Relaxed structures from a DFT study of these cases:
- an O vacancy with added H near the interface of Al2O3 on GaN(0001)
- an O vacancy near the interface of Al2O3 on GaN(0001)

They can include metastable forms and reference structures, such as a clean host or a free molecule. Learned potentials proposed many of the starting structures, and made any amorphous part.

A periodic cell (Al52Ga75H5N75O78, net moment 1 μB), relaxed in r2SCAN:
285
Lattice="11.4785 0 0 -0.4415 11.47 0 -0.3313 -0.3754 23.6772" pbc="T T T"
N 7.859 5.497 0.037
N 0.792 10.089 0.034
N 8.739 2.456 0.105
N 2.525 4.007 0.086
N 10.952 4.787 0.121
N 6.961 8.552 0.148
N 6.537 0.173 0.229
N 0.335 1.689 0.189
N 4.745 6.264 0.163
N 3.903 9.365 0.188
N 1.682 7.063 0.251
N 10.043 7.831 0.291
N 9.152 10.886 0.287
Ga 5.157 1.485 0.67
Ga 2.157 2.194 0.702
Ga 7.353 3.737 0.67
Ga 2.543 10.628 0.741
Ga 8.299 0.733 0.848
Ga 10.473 3.011 0.765
Ga 4.312 4.47 0.753
Ga 1.221 5.245 0.802
Ga 9.573 6.003 0.802
Ga 6.552 6.749 0.769
Ga 3.48 7.572 0.816
Ga 0.34 8.359 0.831
Ga 5.668 9.828 0.823
Ga 10.965 11.338 0.795
Ga 8.682 9.08 0.885
N 5.183 1.447 2.662
N 2.111 2.207 2.673
N 10.502 2.978 2.718
N 7.394 3.732 2.673
N 4.306 4.494 2.715
N 1.226 5.268 2.744
N 6.528 6.789 2.73
N 2.539 10.627 2.706
N 10.954 11.38 2.738
N 8.286 0.697 2.775
N 9.611 6.018 2.753
N 3.436 7.565 2.754
N 0.353 8.335 2.768
N 8.721 9.093 2.808
N 5.647 9.858 2.76
Ga 3.43 0.941 3.341
Ga 5.639 3.22 3.333
Ga 6.506 0.189 3.364
Ga 0.352 1.704 3.358
Ga 8.727 2.49 3.368
Ga 2.547 3.982 3.361
Ga 10.941 4.753 3.387
Ga 7.838 5.502 3.36
Ga 4.761 6.276 3.36
Ga 1.672 7.048 3.394
Ga 10.057 7.805 3.39
Ga 6.953 8.57 3.403
Ga 3.867 9.361 3.368
Ga 0.795 10.117 3.4
Ga 9.178 10.888 3.392
N 6.516 0.186 5.314
N 3.421 0.943 5.303
N 0.347 1.703 5.318
N 8.743 2.478 5.325
N 5.641 3.23 5.296
N 2.539 3.991 5.322
N 10.944 4.755 5.342
N 7.847 5.521 5.314
N 4.757 6.293 5.315
N 1.663 7.047 5.343
N 10.06 7.81 5.341
N 6.962 8.589 5.345
N 3.863 9.36 5.32
N 0.783 10.112 5.345
N 9.184 10.887 5.34
Ga 5.184 1.452 5.945
Ga 4.312 4.504 5.935
Ga 11.39 -0.074 5.986
Ga 8.289 0.689 5.953
Ga 2.103 2.211 5.978
Ga 10.51 2.973 5.986
Ga 7.406 3.742 5.952
Ga 1.224 5.266 5.993
Ga 9.61 6.025 5.969
Ga 6.528 6.797 5.953
Ga 3.431 7.572 5.954
Ga 0.343 8.327 5.986
Ga 8.742 9.098 5.965
Ga 5.63 9.872 5.954
Ga 2.545 10.635 5.973
N -0.076 -0.077 7.941
N 8.295 0.681 7.904
N 5.174 1.454 7.892
N 2.097 2.217 7.941
N 7.415 3.744 7.902
N 4.31 4.517 7.884
N 9.608 6.021 7.923
N 6.537 6.815 7.9
N 3.424 7.579 7.904
N 0.342 8.323 7.94
N 8.757 9.102 7.913
N 5.625 9.882 7.901
N 2.535 10.637 7.923
N 10.523 2.97 7.952
N 1.218 5.271 7.966
Ga 6.516 0.203 8.537
Ga 8.742 2.46 8.542
Ga 5.637 3.235 8.5
Ga 4.763 6.308 8.501
Ga 6.973 8.621 8.508
Ga 3.858 9.365 8.547
Ga 3.419 0.944 8.581
Ga 0.352 1.685 8.633
Ga 2.565 3.995 8.565
Ga 10.916 4.764 8.605
Ga 7.84 5.53 8.561
Ga 1.674 7.066 8.579
Ga 10.054 7.797 8.569
Ga 0.786 10.101 8.598
Ga 9.193 10.891 8.563
N 5.64 3.245 10.427
N 4.771 6.328 10.433
N 6.981 8.669 10.441
N 6.503 0.24 10.476
N 3.395 0.946 10.537
N 8.753 2.463 10.481
N 2.596 4.006 10.538
N 7.808 5.535 10.526
N 10.043 7.769 10.515
N 3.844 9.372 10.494
N 9.217 10.902 10.506
N 0.355 1.663 10.634
N 10.899 4.773 10.599
N 1.686 7.06 10.559
N 0.792 10.054 10.558
Ga 5.167 1.497 11.134
Ga 7.398 3.718 11.059
Ga 4.394 4.55 11.061
Ga 1.243 5.267 11.085
Ga 6.509 6.879 11.07
Ga 3.471 7.587 11.123
Ga 8.761 9.13 11.073
Ga 5.63 9.926 11.055
Ga 8.284 0.676 11.169
Ga 2.126 2.238 11.228
Ga 10.484 2.95 11.156
Ga 0.312 8.277 11.198
Ga 2.53 10.629 11.198
Ga -0.076 -0.166 11.279
Ga 9.526 6.041 11.274
H 8.319 0.602 12.702
O 6.539 7.405 12.84
O 4.905 1.768 12.941
O 7.346 3.326 12.875
O 4.878 4.691 12.903
O 3.822 7.433 12.948
O 9.02 9.015 12.911
O 5.31 10.014 12.865
O 1.189 5.209 12.952
O 1.852 2.565 13.072
O 10.421 3.058 13.089
O 8.996 6.158 13.128
O 0.1 7.974 13.074
O -0.279 10.792 13.084
O 2.538 10.876 13.072
Al 5.641 3.191 13.742
Al 8.114 7.708 13.652
Al 0.512 3.719 13.819
Al 5.256 8.427 13.824
Al 8.755 2.9 13.89
Al 4.216 5.991 13.904
Al 4.169 11 13.903
Al 0.675 6.58 14.006
Al 10.539 9.282 14.015
Al 1.134 11.181 14.288
Al 2.781 2.434 14.599
O 8.674 1.33 14.751
O -0.35 5.227 14.811
H 2.864 5.726 14.88
Al 9.289 5.742 14.914
O 6.968 8.654 14.858
O 4.218 9.476 14.948
O 4.162 3.509 14.988
O 5.558 0.464 15.058
O 5.111 6.913 15.068
O 9.634 7.615 15.095
O 0.422 0.843 15.158
O 3.043 0.763 15.205
O 6.673 2.953 15.24
O 8.964 4.017 15.194
O 0.698 9.691 15.211
O 9.447 10.254 15.213
Al 10.156 0.508 15.364
O 1.328 3.218 15.415
Al 7.048 1.169 15.625
O 7.51 5.939 15.67
Al 7.968 9.659 15.952
Al 6.522 7.35 16.14
Al 7.461 4.207 16.308
Al 2.402 6.44 16.403
Al 4.512 0.841 16.516
Al -0.197 4.989 16.611
Al 4.05 9.157 16.632
O 7.281 11.112 16.587
Al 0.597 1.958 16.658
Al 4.358 3.95 16.717
O 2.567 8.177 16.763
Al 0.992 9.125 16.846
O 10.318 1.367 16.879
O 9.723 5.817 16.963
O 0.799 6.305 16.998
Al 9.624 7.598 17.009
O 7.979 8.28 17.083
O 6.151 1.444 17.24
O 3.807 2.363 17.282
O 5.325 8.081 17.343
O 5.929 4.505 17.372
O 3.263 5.219 17.382
O 10.8 8.863 17.415
O -0.114 3.492 17.527
O 3.965 10.745 17.457
O 8.508 3.803 17.784
Al 9.595 2.457 18.042
Al 7.158 0.382 18.111
O 1.509 1.379 18.107
O 1.565 9.844 18.448
Al 9.058 5.353 18.699
O 8.5 1.202 18.794
Al 3.295 2.322 18.973
O 9.701 7.225 18.999
Al 5.063 7.679 19.052
Al 10.272 9.284 19.096
Al 1.532 -0.034 19.195
Al 5.887 4.636 19.199
O 2.118 3.683 19.312
Al 2.918 5.326 19.334
O 8.682 10.109 19.342
O 5.906 10.789 19.256
O -0.628 11 19.291
Al 0.301 3.466 19.41
O 4.644 6.011 19.41
O 3.737 8.809 19.416
Al 4.09 10.648 19.353
O 10.583 2.173 19.538
O 10.695 4.951 19.468
O 1.676 6.646 19.482
O 3.392 0.6 19.596
Al 1.937 8.443 19.649
Al 9.87 0.486 19.685
O 4.802 3.268 19.67
O 7.531 5.208 19.703
Al -0.189 6.661 19.81
O 6.491 8.086 19.931
Al 7.114 9.676 19.86
O 0.113 8.505 20.075
O 1.575 -0.284 21.128
O 6.727 2.083 21.344
O 0.542 3.63 21.318
O 3.046 5.124 21.29
O 3.974 10.619 21.322
O 9.322 0.616 21.418
O 3.393 2.285 21.544
O 5.803 4.771 21.526
O 2.035 8.653 21.472
Al 5.234 2.939 21.55
O 8.96 3.854 21.58
Al 7.6 5.128 21.647
O 10.786 6.322 21.558
O 7.241 9.749 21.631
Al 3.159 0.455 21.67
O 8.019 6.917 21.724
O 4.824 7.641 21.742
O 10.024 9.259 21.743
Al 0.469 9.589 21.76
Al 8.346 2.126 21.89
Al 2.236 3.647 21.878
Al 10.605 4.523 21.913
Al 6.626 8.063 21.885
Al 4.47 5.893 21.974
Al 3.66 9.002 22.011
Al 9.627 7.524 22.141
Al 8.76 10.469 22.147
H -0.017 1.292 22.844
H 6.241 -0.23 22.885
H 1.346 6.714 22.907
N 3.089 0.512 23.647
N 5.256 2.866 23.647

A periodic cell (Al52Ga75H5N75O78, net moment 1 μB), relaxed in r2SCAN:
285
Lattice="11.4785 0 0 -0.4415 11.47 0 -0.3313 -0.3754 23.6772" pbc="T T T"
N 7.855 5.499 0.035
N 0.793 10.09 0.031
N 8.74 2.456 0.111
N 2.526 4.009 0.099
N 10.952 4.791 0.115
N 6.538 0.177 0.228
N 0.338 1.69 0.185
N 4.747 6.267 0.15
N 6.959 8.556 0.15
N 3.902 9.369 0.189
N 1.684 7.067 0.251
N 10.041 7.837 0.31
N 9.15 10.886 0.302
Ga 5.158 1.484 0.681
Ga 2.158 2.194 0.713
Ga 7.356 3.738 0.678
Ga 10.478 3.013 0.765
Ga 4.314 4.476 0.758
Ga 1.219 5.251 0.806
Ga 9.576 6.004 0.808
Ga 6.55 6.753 0.774
Ga 3.482 7.574 0.819
Ga 0.344 8.362 0.84
Ga 5.667 9.834 0.829
Ga 2.542 10.629 0.754
Ga 10.967 11.342 0.8
Ga 8.297 0.736 0.859
Ga 8.678 9.083 0.903
N 5.19 1.452 2.664
N 2.122 2.211 2.675
N 10.511 2.982 2.715
N 7.399 3.739 2.67
N 4.316 4.502 2.712
N 1.235 5.276 2.743
N 6.533 6.797 2.728
N 2.548 10.633 2.712
N 10.963 11.385 2.738
N 8.291 0.701 2.78
N 9.618 6.023 2.752
N 3.446 7.573 2.752
N 0.363 8.343 2.771
N 8.726 9.099 2.818
N 5.653 9.866 2.761
Ga 5.644 3.225 3.337
Ga 6.511 0.194 3.373
Ga 3.439 0.946 3.352
Ga 0.364 1.708 3.359
Ga 8.735 2.495 3.363
Ga 2.557 3.988 3.36
Ga 10.951 4.759 3.384
Ga 7.845 5.51 3.357
Ga 4.768 6.283 3.364
Ga 1.684 7.056 3.395
Ga 10.068 7.813 3.391
Ga 6.958 8.579 3.408
Ga 3.876 9.367 3.378
Ga 0.805 10.125 3.408
Ga 9.189 10.896 3.397
N 6.527 0.189 5.323
N 3.438 0.95 5.312
N 0.37 1.708 5.316
N 8.755 2.482 5.316
N 5.651 3.236 5.298
N 2.558 3.999 5.318
N 10.963 4.765 5.336
N 7.862 5.531 5.308
N 4.769 6.303 5.317
N 1.684 7.06 5.341
N 10.081 7.825 5.34
N 6.975 8.601 5.348
N 3.879 9.369 5.33
N 9.204 10.898 5.342
N 0.804 10.125 5.352
Ga 8.302 0.693 5.949
Ga 7.42 3.748 5.932
Ga 4.326 4.515 5.938
Ga 6.54 6.809 5.944
Ga -0.069 -0.064 5.99
Ga 5.199 1.457 5.955
Ga 2.124 2.224 5.98
Ga 10.527 2.976 5.96
Ga 1.249 5.279 5.982
Ga 9.629 6.038 5.951
Ga 3.447 7.583 5.964
Ga 0.368 8.339 5.982
Ga 8.757 9.11 5.958
Ga 5.643 9.878 5.971
Ga 2.565 10.645 5.988
N 8.309 0.683 7.903
N 5.193 1.459 7.909
N 10.543 2.97 7.918
N 7.433 3.749 7.879
N 4.329 4.532 7.892
N 9.635 6.043 7.905
N 6.556 6.83 7.889
N 3.448 7.594 7.919
N 0.383 8.345 7.939
N 8.777 9.12 7.909
N 5.644 9.883 7.927
N 2.566 10.653 7.947
N -0.049 -0.063 7.953
N 2.128 2.24 7.951
N 1.253 5.293 7.954
Ga 6.534 0.205 8.546
Ga 8.763 2.466 8.5
Ga 5.657 3.247 8.486
Ga 10.952 4.763 8.535
Ga 7.859 5.538 8.502
Ga 4.788 6.324 8.503
Ga 10.092 7.83 8.533
Ga 7.003 8.624 8.512
Ga 3.436 0.961 8.602
Ga 0.382 1.709 8.616
Ga 2.584 4.02 8.58
Ga 1.702 7.082 8.593
Ga 3.877 9.371 8.581
Ga 0.819 10.118 8.608
Ga 9.216 10.904 8.557
N 8.774 2.462 10.439
N 5.671 3.26 10.414
N 4.819 6.344 10.435
N 6.523 0.229 10.502
N 10.932 4.758 10.5
N 7.84 5.53 10.467
N 10.104 7.814 10.481
N 7.033 8.656 10.457
N 3.866 9.371 10.548
N 9.251 10.917 10.513
N 3.404 0.976 10.579
N 0.392 1.709 10.629
N 2.611 4.054 10.581
N 1.72 7.085 10.591
N 0.833 10.088 10.586
Ga 7.439 3.723 10.991
Ga 8.312 0.689 11.144
Ga 5.19 1.512 11.128
Ga 10.492 2.967 11.101
Ga 4.429 4.573 11.057
Ga 1.229 5.302 11.098
Ga 9.582 6.04 11.051
Ga 6.564 6.861 11.062
Ga 8.809 9.141 11.077
Ga 5.671 9.899 11.052
Ga -0.034 -0.102 11.231
Ga 3.515 7.566 11.188
Ga 0.363 8.316 11.211
Ga 2.568 10.656 11.244
Ga 2.145 2.295 11.263
H 8.375 0.699 12.681
O 7.43 3.387 12.846
O 4.975 1.859 12.913
O 4.914 4.677 12.896
O 0.788 5.337 12.924
O 9.385 6.24 12.947
O 6.744 7.237 12.867
O 9.098 9.07 12.944
O 5.435 9.822 12.884
O 3.952 7.279 12.987
O 1.814 2.742 13.136
O 10.379 3.01 13.058
O -0.189 10.98 13.071
O 0.099 8.108 13.152
O 2.634 10.889 13.168
Al 5.773 3.241 13.582
Al 8.299 7.658 13.642
Al -0.432 6.499 13.677
Al 0.381 3.78 13.79
Al 5.379 8.188 13.828
Al 8.772 2.827 13.85
Al 10.659 9.525 13.928
Al 4.272 10.708 13.9
Al 4.146 5.8 14.059
Al 1.64 -0.085 14.329
Al 2.68 2.71 14.698
O 8.578 1.28 14.753
O 10.885 5.071 14.827
H 2.649 6.172 14.862
O 7.06 8.515 14.87
O 5.425 0.372 15.025
O 3.881 4.01 15.049
O 4.336 9.279 14.972
O 5.19 6.736 15.112
O 9.647 7.328 15.078
O 0.341 0.966 15.151
O 6.409 2.922 15.231
O 0.751 9.88 15.241
O 9.49 10.238 15.22
O 2.909 1.041 15.28
O 8.769 3.832 15.265
Al 9.169 5.526 15.343
Al 10.096 0.519 15.389
O 1.159 3.416 15.498
Al 6.932 1.097 15.555
O 7.483 5.797 15.916
Al 8.007 9.591 15.949
Al 6.553 7.281 16.197
Al 7.285 4.034 16.418
Al 4.42 0.881 16.48
Al 0.006 4.839 16.514
Al 2.43 6.519 16.459
O 7.223 11.025 16.53
Al 0.528 1.946 16.71
O 0.762 6.358 16.695
Al 4.084 9.145 16.667
Al 4.287 4.064 16.789
O 2.546 8.246 16.777
O 10.257 1.347 16.914
Al 1.008 9.24 16.852
O 9.816 5.689 17.055
Al 9.724 7.501 17.084
O 8.079 8.212 17.069
O 6.126 1.401 17.184
O 3.796 2.441 17.277
O 5.346 8.045 17.367
O 10.834 8.848 17.398
O 3.916 10.763 17.415
O 5.855 4.464 17.489
O 3.201 5.304 17.478
O -0.139 3.466 17.609
O 8.435 3.739 17.845
Al 7.128 0.323 18.056
O 1.477 1.369 18.109
Al 9.535 2.415 18.091
O 1.556 9.881 18.478
Al 9.054 5.272 18.736
O 8.452 1.134 18.788
Al 3.313 2.346 18.998
O 9.733 7.205 18.987
Al 5.057 7.669 19.089
Al 10.27 9.282 19.088
Al 1.511 -0.014 19.228
O 5.871 10.752 19.216
O 2.099 3.679 19.326
Al 5.864 4.635 19.323
O 8.666 10.077 19.325
Al 4.051 10.65 19.34
O -0.65 10.997 19.288
Al 2.877 5.338 19.392
O 1.619 6.65 19.43
O 3.716 8.803 19.372
Al 0.273 3.428 19.46
O 4.615 6.014 19.476
O 3.382 0.618 19.577
O 10.529 2.142 19.573
O 10.669 4.918 19.567
Al 1.913 8.454 19.644
Al 9.829 0.446 19.7
O 4.785 3.246 19.718
O 7.533 5.212 19.734
Al -0.211 6.655 19.857
O 6.496 8.079 19.939
Al 7.096 9.677 19.87
O 0.098 8.513 20.084
O 1.563 -0.277 21.131
O 6.723 2.074 21.348
O 0.534 3.592 21.342
O 3.005 5.138 21.305
O 3.948 10.615 21.298
O 9.294 0.597 21.424
O 5.794 4.768 21.502
O 2.031 8.649 21.459
O 3.374 2.276 21.559
Al 5.228 2.912 21.595
O 8.948 3.848 21.591
O 10.789 6.339 21.591
O 7.223 9.758 21.633
Al 3.146 0.453 21.694
Al 7.602 5.132 21.682
O 8.021 6.925 21.732
O 4.814 7.652 21.73
O 10.01 9.262 21.749
Al 0.459 9.589 21.77
Al 8.339 2.12 21.905
Al 2.225 3.637 21.906
Al 10.597 4.522 21.906
Al 6.623 8.066 21.899
Al 4.457 5.9 21.965
Al 3.649 9.008 22.022
Al 9.621 7.533 22.171
Al 8.744 10.463 22.172
H -0.009 1.295 22.841
H 6.246 -0.223 22.884
H 1.346 6.719 22.908
N 5.255 2.867 23.644
N 3.091 0.508 23.652

A periodic cell (Al52Ga75H5N75O78, charge -1), relaxed in r2SCAN:
285
Lattice="11.4785 0 0 -0.4415 11.47 0 -0.3313 -0.3754 23.6772" pbc="T T T"
N 7.866 5.492 0.039
N 0.793 10.088 0.027
N 8.746 2.45 0.105
N 2.531 3.997 0.083
N 10.958 4.783 0.1
N 4.753 6.261 0.14
N 6.966 8.551 0.144
N 6.541 0.171 0.226
N 0.338 1.684 0.184
N 1.688 7.061 0.24
N 3.907 9.364 0.178
N 10.049 7.827 0.284
N 9.152 10.881 0.284
Ga 5.157 1.48 0.665
Ga 2.161 2.189 0.697
Ga 7.359 3.732 0.663
Ga 4.316 4.473 0.739
Ga 2.544 10.623 0.731
Ga 8.302 0.73 0.845
Ga 10.479 3.012 0.754
Ga 1.224 5.24 0.784
Ga 9.584 5.998 0.79
Ga 6.554 6.745 0.756
Ga 3.489 7.568 0.797
Ga 0.346 8.357 0.82
Ga 5.671 9.825 0.814
Ga 10.966 11.334 0.787
Ga 8.687 9.074 0.878
N 5.186 1.448 2.66
N 2.115 2.207 2.67
N 10.506 2.979 2.712
N 7.398 3.733 2.67
N 4.31 4.498 2.707
N 1.23 5.27 2.732
N 9.617 6.019 2.745
N 6.532 6.792 2.722
N 3.441 7.568 2.741
N 2.543 10.629 2.702
N 10.956 11.382 2.734
N 8.289 0.698 2.774
N 0.358 8.337 2.76
N 8.726 9.094 2.804
N 5.651 9.862 2.754
Ga 3.434 0.943 3.34
Ga 5.641 3.223 3.328
Ga 6.508 0.192 3.362
Ga 0.356 1.706 3.354
Ga 8.731 2.493 3.364
Ga 2.551 3.985 3.353
Ga 10.947 4.756 3.38
Ga 7.843 5.505 3.351
Ga 4.765 6.28 3.352
Ga 1.678 7.05 3.384
Ga 10.063 7.807 3.382
Ga 6.957 8.573 3.397
Ga 3.87 9.363 3.361
Ga 0.799 10.12 3.395
Ga 9.182 10.89 3.39
N 6.518 0.195 5.314
N 3.425 0.952 5.302
N 0.351 1.71 5.315
N 8.745 2.485 5.322
N 5.643 3.239 5.292
N 2.543 3.998 5.314
N 10.948 4.761 5.335
N 7.851 5.529 5.306
N 4.76 6.302 5.307
N 1.668 7.055 5.334
N 10.066 7.818 5.333
N 6.966 8.599 5.341
N 3.867 9.369 5.315
N 0.787 10.121 5.341
N 9.188 10.895 5.338
Ga 7.408 3.751 5.949
Ga 4.314 4.515 5.931
Ga 6.531 6.805 5.949
Ga -0.085 -0.066 5.988
Ga 8.29 0.696 5.956
Ga 5.187 1.463 5.951
Ga 2.107 2.22 5.978
Ga 10.513 2.98 5.983
Ga 1.229 5.274 5.989
Ga 9.615 6.033 5.963
Ga 3.435 7.58 5.951
Ga 0.348 8.334 5.981
Ga 8.747 9.104 5.963
Ga 5.633 9.881 5.956
Ga 2.55 10.644 5.974
N -0.071 -0.065 7.942
N 8.294 0.692 7.908
N 5.176 1.474 7.899
N 2.101 2.232 7.94
N 10.523 2.979 7.946
N 7.415 3.758 7.897
N 4.309 4.535 7.876
N 9.614 6.035 7.912
N 6.54 6.829 7.893
N 3.43 7.594 7.899
N 0.349 8.336 7.933
N 8.764 9.112 7.909
N 5.629 9.898 7.902
N 2.541 10.654 7.923
N 1.222 5.283 7.958
Ga 8.74 2.475 8.543
Ga 5.634 3.263 8.511
Ga 4.767 6.321 8.507
Ga 6.979 8.634 8.508
Ga 6.512 0.22 8.551
Ga 3.421 0.961 8.594
Ga 0.356 1.7 8.637
Ga 2.57 4.01 8.573
Ga 10.919 4.776 8.598
Ga 7.848 5.546 8.556
Ga 1.68 7.079 8.579
Ga 10.063 7.808 8.573
Ga 3.861 9.38 8.553
Ga 0.794 10.111 8.602
Ga 9.195 10.901 8.565
N 5.632 3.294 10.431
N 4.779 6.351 10.43
N 6.991 8.686 10.435
N 6.491 0.262 10.495
N 3.394 0.971 10.549
N 8.745 2.482 10.48
N 2.595 4.026 10.538
N 7.823 5.556 10.511
N 1.696 7.075 10.548
N 10.06 7.78 10.516
N 3.847 9.395 10.496
N 9.219 10.914 10.507
N 0.357 1.683 10.633
N 10.9 4.783 10.578
N 0.804 10.067 10.557
Ga 7.393 3.748 11.059
Ga 4.38 4.591 11.121
Ga 1.237 5.285 11.079
Ga 6.52 6.888 11.069
Ga 3.479 7.604 11.133
Ga 8.773 9.136 11.08
Ga 5.636 9.933 11.059
Ga 8.283 0.693 11.165
Ga 5.162 1.549 11.159
Ga 10.48 2.968 11.155
Ga 0.329 8.286 11.216
Ga 2.538 10.652 11.212
Ga -0.069 -0.149 11.27
Ga 2.128 2.268 11.25
Ga 9.54 6.049 11.281
H 8.318 0.63 12.697
O 6.606 7.396 12.825
O 4.863 1.941 12.919
O 7.322 3.416 12.881
O 1.151 5.227 12.93
O 3.805 7.471 12.948
O 9.072 9.006 12.907
O 5.342 9.947 12.874
O 4.732 4.791 12.962
O 1.823 2.593 13.092
O 10.392 3.085 13.076
O 9.034 6.134 13.126
O 0.182 7.987 13.086
O -0.249 10.814 13.063
O 2.57 10.898 13.098
Al 8.169 7.697 13.668
Al 5.589 3.325 13.751
Al 0.477 3.752 13.828
Al 5.287 8.316 13.814
Al 8.723 2.922 13.88
Al 4.186 10.837 13.92
Al 10.602 9.307 14.007
Al 3.892 6.027 14.053
Al 0.785 6.596 14.067
Al 1.569 -0.194 14.298
Al 2.75 2.5 14.629
O 8.623 1.338 14.726
O -0.317 5.238 14.828
Al 9.322 5.725 14.927
O 6.968 8.614 14.858
O 5.473 0.457 15.005
O 4.125 3.567 15.03
O 5.12 6.852 15.033
O 4.231 9.385 14.968
O 0.335 0.913 15.09
O 9.565 7.598 15.09
O 6.641 2.973 15.23
O 8.98 3.998 15.206
O 0.704 9.815 15.226
O 9.443 10.242 15.191
Al 10.098 0.503 15.346
O 2.942 0.836 15.26
O 1.275 3.247 15.444
H 0.795 7.467 15.425
Al 6.982 1.164 15.571
O 7.528 5.911 15.708
Al 7.967 9.627 15.937
Al 6.503 7.307 16.128
Al 7.47 4.19 16.323
Al 2.391 6.357 16.378
Al 4.449 0.828 16.497
O 7.248 11.09 16.528
Al 0.554 1.918 16.643
Al -0.153 4.904 16.612
Al 4.027 9.094 16.656
Al 4.386 3.945 16.754
O 2.558 8.117 16.843
Al 0.991 9.056 16.782
O 10.278 1.286 16.895
O 9.775 5.79 16.958
Al 9.601 7.563 16.996
O 7.973 8.276 17.099
O 6.121 1.411 17.193
O 0.926 6.018 17.243
O 3.813 2.358 17.307
O 5.321 8.031 17.349
O 5.96 4.48 17.408
O 3.348 5.212 17.444
O 10.807 8.8 17.395
O 3.946 10.717 17.432
O -0.192 3.409 17.544
O 8.514 3.784 17.794
Al 9.594 2.426 18.04
Al 7.146 0.358 18.06
O 1.474 1.346 18.078
O 1.55 9.823 18.43
Al 9.081 5.326 18.7
O 8.473 1.171 18.784
Al 3.329 2.323 18.999
O 9.706 7.179 19.001
Al 5.062 7.656 19.06
Al 10.281 9.257 19.068
Al 1.52 -0.057 19.161
Al 5.902 4.629 19.224
O 5.902 10.769 19.221
O 2.116 3.651 19.319
Al 2.905 5.317 19.303
O 8.684 10.078 19.333
Al 4.085 10.637 19.328
O -0.637 10.971 19.284
Al 0.298 3.411 19.407
O 3.745 8.803 19.42
O 10.694 4.9 19.52
O 4.657 5.999 19.482
O 3.388 0.588 19.579
O 10.56 2.132 19.558
O 1.702 6.645 19.57
Al 1.935 8.44 19.631
Al 9.852 0.45 19.669
O 4.828 3.247 19.689
O 7.551 5.194 19.716
Al -0.164 6.63 19.794
Al 7.11 9.664 19.843
O 6.493 8.073 19.932
O 0.105 8.489 20.069
O 1.567 -0.282 21.116
O 0.545 3.577 21.326
O 3.051 5.089 21.295
O 3.981 10.622 21.313
O 9.314 0.594 21.412
O 6.726 2.05 21.364
O 3.401 2.264 21.539
O 5.821 4.751 21.535
O 2.034 8.674 21.463
Al 5.244 2.924 21.558
O 8.957 3.835 21.587
Al 7.613 5.12 21.645
O 10.799 6.313 21.557
O 7.235 9.745 21.619
Al 3.156 0.441 21.653
O 8.025 6.912 21.729
O 4.828 7.642 21.746
O 10.025 9.252 21.749
Al 0.464 9.588 21.74
Al 8.352 2.108 21.885
Al 2.239 3.624 21.87
Al 10.612 4.509 21.87
Al 4.476 5.884 21.932
Al 6.629 8.058 21.876
Al 3.662 9.004 21.994
Al 9.639 7.513 22.129
Al 8.756 10.454 22.142
H -0.01 1.291 22.84
H 6.244 -0.227 22.881
H 1.348 6.711 22.897
N 3.091 0.506 23.642
N 5.26 2.86 23.649
